First-principles data

When the gas-phase dissociative electron attachment e⁻ + InEt2(hmds) → InEt(hmds) + C2H5⁻ (hmds: bis(trimethylsilyl)amido) is calculated with ωB97M-V//ωB97X-D3(BJ) (remark: not checked against measurements), the thermochemical reaction threshold ΔE(0 K) is 2.76 eV.
We ran PBE0-D3(BJ)//ωB97X-D3(BJ) on InCl(PH3)(g) dissociating to InCl(g) and PH3(g) (remark: not checked against measurements) and found that its 0 K bond dissociation energy is 0.22 eV.
We ran ωB97X-D3(BJ) on gaseous Ti(OMe)3⁺ (singlet, cation of: trimethoxotitanium) and found that its zero-point energy is 3.444 eV.
When the removal of one surface atom as H2O(g) on surface-fluorinated bixbyite In2O3(111) (3.4 × 10¹⁴ bridging F/cm²) after HF uptake of 4.5 × 10¹⁴ cm⁻² (simulation cell with a 1.78 nm² cross-section parallel to the surface) is calculated with RPBE//r2SCAN+rVV10 (remark: not checked against measurements; a rebuilt layer, which a real surface needn't reach; an upper bound), the lowest-energy removal cost among the sites examined, any ligands taken off the surface is 0.51 eV.
When Mg at the Σ9 (114)[1-10] symmetric tilt grain boundary in bcc Mo (substituting for Mo, 2.37 solute atoms per nm²) is calculated with PBEsol + Landauer transport (remark: the same calculation in r2SCAN missed its lab check on pure metals' clean boundaries; may not be converged), the additional specific resistance due to the solute is 0.024 fΩ m², the areal resistance is 0.863 fΩ m², the 1 − T̄ (T̄ = mean electron transmission probability) is 52.2 % and the specific Landauer conductance (per unit area) is 0.6051 ×10¹⁵ S/m².
When the splitting of surface-bound SiHN(C(CH3)(NCH3))(CH3) into surface-bound SiN(C(CH3)(NCH3))(CH3) and one hydrogen adatom on the (111) face of iridium is calculated with harmonic transition-state theory on rev-vdW-DF2 (remark: this method missed its lab check on barriers), the log10 of the rate constant of the forward reaction in s⁻¹ at 200 °C is 5.3, the log10 of the rate constant of the forward reaction in s⁻¹ at 300 °C is 6.6, the log10 of the rate constant of the forward reaction in s⁻¹ at 400 °C is 7.5 and the log₁₀(k_−1/s⁻¹), reverse step, per site with θ = 1 for each reacting adsorbate, T = 300 °C is 6.2.
We ran r2SCAN+rVV10 on the reaction Ni* + 2 Cl* + NH3(g) → Ni vacancy + NiCl(NH2)(g) + HCl(g) at a top Ni atom (originally bonded to 5 Cl) on NiCl2 surface with (10-14) orientation (simulation cell with a 1.44 nm² cross-section parallel to the surface) (remark: this method missed its lab check on which materials etch) and found that its overall reaction energy per atom removed is 4.38 eV.
When SbFCl⁻ formation by electron attachment to gas-phase SbF2Cl with loss of a neutral fluorine atom is calculated with r2SCAN-D4//ωB97X-D3(BJ) (remark: not checked against measurements; a ground state's spin is unsure), the thermochemical reaction threshold ΔE(0 K) is 3.29 eV.
When S on O's site in MgO (space group Fm-3m) (charge 0, atom: Mg with 5 O at 1.97 to 2.15 Å and 1 S at 2.28 Å, 2.3 Å from the defect) is calculated with PBEsol ΔSCF on r2SCAN geometries (remark: such values missed their lab check, which had only other elements; the frozen core may make Mg's shifts 10 to 20% too large), the Mg 2p core-level shift (CLS) referenced to the ideal bulk crystal is -0.12 eV.
We ran HSE06 on CNb2S MAX phase (space group P63/mmc) (structure optimized with r2SCAN) and found that its ρ₀λ product along a (constant mean free path approximation) is 9.17 ×10⁻¹⁶ Ω m², its resistivity–mean free path product for transport along c, constant-λ approximation is 33.3 ×10⁻¹⁶ Ω m² and its resistivity times electron mean free path (same λ for all states, from the directional mean of the conductivity) is 12.1 ×10⁻¹⁶ Ω m².
We ran HSE06 on Fe on Ti's site in tetragonal BaTiO3 (space group P4mm) (remark: the perfect host is probably unstable at 0 K) and found that its shortest Fe–O separation, defect charge +2 is 1.72 Å, its Δr(Fe) from the lattice site, q = +2 is 0.08 Å, its shortest Fe–O separation, defect charge +1 is 1.73 Å, its Δr(Fe) from the lattice site, q = +1 is 0.04 Å, its shortest Fe–O separation, defect charge -1 is 1.90 Å and its Δr(Fe) from the lattice site, q = -1 is 0.03 Å.
When the attack of aqueous OH⁻ on SiGe beneath its native oxide (modeled by the Ge(OSiH3)2(SiH3)-SiH3 cluster) with rupture of the Ge–Si bond (3 additional explicit water molecules, 1 M etchant, associative mechanism) is calculated with r2SCAN-D4/SMD//B3LYP-D4 (remark: this method missed its lab check), the complexation free energy at 25 °C (reactant complex minus separated reactants) is 26.5 kJ/mol, the ΔG‡(TS1) vs. separated reactants (Ge–O formation + H transfer, 25 °C) is 24.6 kJ/mol, the ΔG of the first intermediate (adduct) vs. separated reactants at 25 °C is -7.2 kJ/mol, the relative Gibbs energy ΔG of INT2 (bond cleaved, incoming group bound to the central atom, 25 °C, separated reactants as zero) is 69.3 kJ/mol, the Gibbs energy ΔG of transition state 3 (hydrogen transfer step) with respect to infinitely separated reactants at 25 °C is 58.3 kJ/mol and the relative Gibbs energy of the post-reaction complex (25 °C, separated reactants as zero) is -24.7 kJ/mol.
We ran r2SCAN + T-matrix and Boltzmann transport on a nitrogen interstitial defect in c-BP (q = +1, defect density 1×10²⁰ cm⁻³, without phonon-carrier scattering) (remark: this method missed its lab check on dopants that give free carriers) and found that its phonon heat conductivity at a temperature of 200 K is 309 W/mK, its phonon heat conductivity at a temperature of 400 K is 143 W/mK and its phonon heat conductivity at a temperature of 600 K is 101 W/mK.
When gaseous V(SH)3 (name: tris(sulfanyl)vanadium) is calculated with binary-encounter-Bethe (BEB) theory on Hartree-Fock orbitals with an ωB97M-V threshold (remark: not checked against measurements; its ionization threshold is unsure; Hartree-Fock's electronic state may differ from DFT's), the σ_max (total electron-impact ionization) is 14.9 Å² and the electron impact energy at maximum σ_ion is 64 eV.
We ran rev-vdW-DF2 on the reaction HBr* → Br* + H* on Si-terminated hexagonal MoSi2(10-11) (remark: this method missed its lab check) and found that its activation energy from the adsorbed reactant is 0.06 eV and its transition-state energy relative to the gas-phase reactant is -0.23 eV.
When a two-atom system of uncharged La and Os in free space (head-on impact, CM-frame energies, lowest electronic state obtained) is calculated with scalar-relativistic MP2 (remark: not checked against measurements; lacks spin-orbit coupling, which matters here), the distance of closest approach at 100 eV is 1.230 Å and the distance of closest approach at 300 eV is 1.010 Å.
We ran r2SCAN+rVV10 on a free-standing (011) film of 8 cation layers cut from polar orthorhombic (Pca21) HfO2 (polar axis c, with 1 HF taken up on each face per 37 Å² cell) (remark: not checked against measurements; it may have no barrier to the lower form; only metastable) and found that its bulk-normalized polar displacement at the slab center (component along the bulk polarization) is 67 %, its magnitude of the in-plane cation–anion polar displacement at the film center is 0.200 Å and its u_cation − u_anion at the slab center, projected on the normal pointing to the positive face is 0.072 Å.
We ran r2SCAN+rVV10 on NH3 on the bare Ta-terminated θ-TaN(0001) surface (molecular adsorbate, areal density 1.12 nm⁻²) (remark: this method missed its lab check; the surface is metastable, as it has a lower form) and found that its ΔE_ads (negative means binding) is -1.35 eV.
We ran PBEsol on migration of the germanium interstitial in cubic diamond (C) (path: the lowest for long-range travel, charge 0) (remark: a change of spin could lower the barrier; the same calculation in r2SCAN missed its lab check) and found that its lowest eigenvalue of the saddle-point elastic dipole tensor relative to the orientation-averaged ground state (positive for lattice expansion) is -38.5 eV, its intermediate principal value of the saddle-point elastic dipole tensor relative to the orientation-averaged ground state (positive = expansive) is 12.6 eV and its largest principal value of the saddle-point elastic dipole tensor relative to the orientationally averaged ground-state dipole tensor (positive for lattice expansion) is 35.8 eV.
We ran r2SCAN+rVV10 on the reaction C4H9S* + H2O → BuSH + OH* at a full inhibitor layer of butanethiol (bound by BuSH + OH* → C4H9S* + H2O; 3.1 per nm²) on amorphous Ta2O5 surface bearing 4.7 OH groups per nm² (cell footprint 1.27 nm²) (remark: this method missed its lab check on layers' densities and losses; one patch of a glass that a learned potential made; the slab has a lower form) and found that its surface reaction barrier starting from the adsorbed state is 0.61 eV, its ΔE‡ relative to the separated reactants is -0.30 eV, its reaction energy from the separated reactants to the adsorbed products is -0.76 eV, its ΔE, separated reactants → separated products is 0.08 eV and its by-product desorption energy is 0.83 eV.
When Ru(cyclo-CCH2CH2CHCHCH2CH2CH)* → Ru* + cyclo-CCH2CH2CHCHCH2CH2CH* on Ru(0001) is calculated with harmonic transition-state theory on rev-vdW-DF2 (remark: this method missed its lab check on barriers; only an estimate, as no saddle converged), the log10 of the rate constant of the forward reaction in s⁻¹ at 200 °C is 2.7, the log10 of the rate constant of the forward reaction in s⁻¹ at 300 °C is 4.5, the log10 of the rate constant of the forward reaction in s⁻¹ at 400 °C is 5.8 and the log₁₀(k_−1/s⁻¹), reverse step, per site with θ = 1 for each reacting adsorbate, T = 300 °C is 3.6.
When an O atom (bonded to 1 In and 3 Zn at 1.90 to 2.17 Å) in amorphous In-Zn-O with In:Zn = 1:1 (melt-quench model no. 1, without defects) is calculated with r²SCAN (remark: such values missed their lab check; a learned potential made the glass), the C_Q(¹⁷O) is -1.73 MHz and the η (EFG) is 0.60.
We ran r2SCAN on r2SCAN+rVV10 geometries on the reaction Si-O + HBr → Si-Br + H-O of one molecule with one Si-O bond in porous organosilicate glass (SiCOH) with a CH3:Si ratio of 2:3 (Si27C18O45H54 model) (one site selected for low final-state energy, d(Si–O) = 1.63 Å, ∠Si–O–Si = 151°, attacked Si with 3 O and 1 C neighbors, leaving O with 2 Si) (remark: not checked against measurements; the glass is a bond-switching model) and found that its pre-reactive complex energy relative to the separated reactants (free molecule and empty glass) is -0.17 eV.
When wurtzite AlN co-doped with Be (12.5% of cation sites) and Si (12.5% of cation sites) (no applied stress, one quasirandom Al36Be6Si6N48 supercell, single-domain homogeneous reversal by way of the h-BN-type structure) is calculated with PBEsol (remark: the same calculation in r2SCAN+rVV10 missed its lab check; real films switch at far lower fields), the homogeneous-switching coercive field from the path's steepest slope, forward is 29.4 MV/cm and the intrinsic switching field from the maximum slope of the energy path, backward is 29.0 MV/cm.